Simulation summary

crystal	space group	case	theory	remark	core-level Zn 2p binding-energy shift (relative to the perfect crystal) [eV]	initial-state part of the Zn 2p shift (relative to the perfect crystal) [eV]	final-state (screening) part of the Zn 2p shift (relative to the perfect crystal) [eV]
ZnGaInO4	P2/m	F_i center, Ga and Zn ordered in rows, charge -1, atom: Zn with 5 O at 1.99 to 2.30 Å and 1 F at 2.02 Å, 2.0 Å from the defect	r2SCAN ΔSCF	such values missed their lab check, which had only other elements	-0.45	-0.63	0.18